DFT results

1. AgScV2O7 (space group C2, monoclinic), negative charge carriers (e⁻): r2SCAN + SOC largest ratio of power factor to scattering time at 300 K 13 ×10¹⁰ W/(m K² s), largest ratio of power factor to scattering time at 600 K 23 ×10¹⁰ W/(m K² s), largest ratio of power factor to scattering time at 900 K 24 ×10¹⁰ W/(m K² s)